{"compound": "Zr atom adsorbed on Si-terminated C49-ZrSi2(130)", "system": "unreconstructed surface, lowest-energy termination", "method": "RPBE", "remark": "the same calculation in r2SCAN missed its lab check on pure metals' adatoms; its lowest form is Si vacancy plus Si adatom plus Zr adatom; a lower path may exist; may depend on the cell's size; uses lower magnetic states in which it wasn't relaxed; this ideal face wouldn't be stable in equilibrium", "transition-state energy relative to the unreconstructed defect for migration perpendicular to [001] [eV]": 2.24}
{"compound": "β-Si3N4(0001) surface terminated with 6.0 NH2 and 6.0 NH per nm²", "system": "band of the less bonded N-H stretch of hydrogen-bonded NH2 bonded to Hf and Si (one mode per cell) at the reacting site before the step N-HfCl3* + N2H4 → N-HfCl2(NHNH2)* + HCl (earlier: HfCl4 binds at N-H and loses Cl as HCl), cell covering 1.5 square nanometres", "method": "rev-vdW-DF2", "avg. bond length (stretching bonds) [Å]": 1.027}
{"compound": "a free-standing (010) film of 6 cation layers cut from polar orthorhombic (Pca21) ZrO2", "system": "polar axis c, with 2 HF taken up on each face per 27 Å² cell", "method": "PBEsol on r²SCAN+rVV10 geometries", "remark": "not checked against measurements; the bare film is only metastable", "ΔE per adsorbed HF with respect to the clean film (negative when adsorption is favored) [eV]": -2.139}
{"compound": "antipolar orthorhombic (Pbca) ZrO2 with Ca on 6.25% of the cation sites and compensating vacancies on 3.12% of the O sites", "system": "clamped to the polar phase's (111) plane at 0% biaxial strain, in its own lowest orientation, one quasi-random Zr30Ca2O62 cell", "method": "r²SCAN+rVV10", "mean net Bader charge of Ca [e]": 1.59, "mean net Bader charge of Zr [e]": 2.68, "mean net Bader charge of O [e]": -1.35}
{"compound": "Si4O5N2/Si(001)", "system": "O atom (bonded to 3 Si at 1.77 to 1.93 Å; 2.6 Å from the defect's centre; 0.6 Å into the Si from the interface) at interstitial H (charge +1; 0.1 Å into the Si from the interface) in a stack", "method": "PBEsol ΔSCF on HSE06 geometries", "remark": "atoms' shifts narrowly missed their lab check; one small model of the interface; includes a wider rearrangement of the stack; atoms move off their sites", "O 1s binding energy shift with respect to the same atom without the defect [eV]": 1.60, "O 1s binding-energy shift excluding final-state screening, vs. the same atom with no defect [eV]": 2.19, "screening part of the defect-induced O 1s core-level shift (same atom, with vs. without the defect) [eV]": -0.59}
{"compound": "sapphire (Al2O3)", "system": "Co interstitial, in the most stable geometry along its diffusion pathway", "method": "r²SCAN", "remark": "the supercell may bias an open shell's anisotropy; not checked against measurements", "algebraically smallest eigenvalue of P_ij, the elastic dipole tensor, in the +3 charge state with E_F at the valence-band edge (positive if the crystal expands) [eV]": 6.6, "second-largest principal value of the elastic dipole tensor P_ij at q = +3 with the Fermi level at the valence band edge (positive sign for expansion) [eV]": 6.6, "highest elastic dipole principal value for the defect with charge +3, Fermi level at the top of the valence band (expansion positive) [eV]": 46.3}
{"compound": "amorphous InGaZnO4 (cooled at 3 K/ps)", "system": "O atom (neighbours Ga at 1.83 Å (which has 4 O), Zn at 1.97 Å (5 O), In at 2.15 Å (5 O)), defect-free, quenched sample 6, 1 eV broadening, energy scale calibrated to ZnO's measured peak", "method": "r²SCAN with half a core hole", "remark": "not checked against measurements; a learned potential made the glass", "O K-edge absorption cross section at the 1st of 2 peaks [Mb]": 1.11, "O K-edge XAS peak cross-section (peak 2 of 2) [Mb]": 1.12}
{"compound": "ordered AlSb0.125As0.875", "space_group": "F-43m", "system": "substitutional Cl impurity at the As site, site 24g of an ordered alloy, 4 Al neighbours, ⟨d⟩ = 2.47 Å", "method": "r²SCAN", "net atomic charge of Cl from Bader analysis, defect charge state +2 [e]": -0.92, "net atomic charge of Cl from Bader analysis, defect charge state 0 [e]": -0.95}
{"compound": "substitutional defect (OH)_Te in an unsupported 2H-WTe2 monolayer", "method": "dielectric-dependent range-separated hybrid r²SCAN", "highest stable charge state [e]": 1, "minimum stable charge state [e]": -1}
{"compound": "Rh", "space_group": "Fm-3m", "system": "Al_Rh-N_i pair, 108-site cell, d_pair = 2.08 Å, 4 host neighbors in common, CN(N–Rh) = 5", "method": "r²SCAN", "change in relaxation volume upon pair formation [Å³]": -0.6, "largest shift in position of any host atom [Å]": 0.10, "Bader charge on Al [e]": 2.11, "shortest aluminum-rhodium distance [Å]": 2.59, "displacement of Al from the ideal lattice site [Å]": 0.16, "Bader charge on N [e]": -1.12}
{"compound": "zinc blende Si0.5Ge0.5", "system": "Sn-vacancy pair (Sn(Ge)–V(Si)), ordered alloy, lowest-energy configuration for each charge state", "method": "r²SCAN", "remark": "not checked against measurements", "relaxation volume (charge state -1, electron reservoir at the VBM) [Å³]": -11.4, "relaxation volume ΔV_rel of the -1 charge state, Fermi energy at the conduction band edge [Å³]": -8.6, "(dE_f/dε_∥)_min over orientations, (001) biaxial strain, tension positive, q = -1, E_F = E_VBM [meV/%]": 46, "(dE_f/dε_∥)_max over orientations, (001) biaxial strain, tension positive, q = -1, E_F = E_VBM [meV/%]": 95, "rate of change of the formation energy with uniaxial-stress tensile strain along [110], q = -1, Fermi energy at the valence band edge, lowest value over orientations [meV/%]": -58, "upper limit over orientations of the formation energy vs. tensile strain slope, uniaxial stress along [110], charge -1, Fermi energy at the valence band edge [meV/%]": 104}
{"compound": "wurtzite AlN", "space_group": "P63mc", "system": "Ca on Al's site next to Sc on Al's site, charge 0, spin 1/2, about C1 symmetry, nucleus: N with 4 Al at 1.85 to 1.90 Å, 2.78 Å from the atom with the most spin", "method": "HSE06", "atomic p spin population ρ_p (PAW sphere) [electrons]": 0.048}